DFT results

ZrRhCuSi2 (I-4m2) / DFT (r2SCAN) / lattice constant a: 3.774 Å / lattice constant c: 10.33 Å / density: 7.082 g/cm³ / mean distance to the nearest neighbour: 2.451 Å / shortest distance between two atoms: 2.305 Å
Cd4SSe3 (C2/m), neutral S vacancy, 32-atom cell, from the pure elements / hybrid DFT (HSE06) (remark: doubtful: it includes the strain energy of another functional's geometry) / formation energy: 2.23 eV
KCrC4H4O10 (C2/m), neutral O vacancy (site 1 of 3), 40-atom cell / r²SCAN+rVV10 / net spin moment of the cell: 6 μB / largest spin moment on one atom: 2.540 μB
GaCa$_{3}$N (Pm$\bar{3}$m), neutral Ga vacancy (VGa), 35-atom cell, from the pure elements / DFT (PBEsol) / formation energy: 0.75 eV